DFT results

## BaFe(BO3)2 (P-1, triclinic)
r2SCAN+U and HSE06 results
highest longitudinal-optic (LO) polar mode frequency: 1375 cm⁻¹

## Sr3AlHO4 (I4/mcm, tetragonal)
r2SCAN results
highest longitudinal-optic (LO) polar mode frequency: 1062 cm⁻¹